* zinc-blende gallium(III) phosphide, Sn on the Ga site (Sn_{Ga}), growth conditions chosen to minimise the dopant's formation energy, chemical potentials of 0 eV (Sn) and -0.94 eV (Ga) referenced to the elements: r2SCAN with HSE06 band edges (remark: not checked against measurements) formation energy with Fermi level at valence band top (charge +1) -0.65 eV, formation energy with Fermi level at valence band top (charge -1) 3.71 eV, formation energy with Fermi level in mid gap 0.48 eV